Simulation summary

Within r2SCAN+rVV10, a Zr atom (in Cl3Zr; bonded to 3 Cl, and to 2 O of the surface) of the adsorbed product of the step ZrCl4 → ZrCl3* + Cl* on bare m-HfO₂(1̄11) surface (θ = 0.76 nm⁻²) (remark: the product may have lower forms) is found to have a Zr-Cl bond length (min) of 2.36 Å, a longest Zr–Cl bond length of 2.46 Å, a distance from Zr to the nearest surface O atom of 1.95 Å, a distance from Zr to the farthest surface O atom bonded to it of 2.22 Å and a height relative to the topmost heavy atom of the surface before adsorption of 1.2 Å.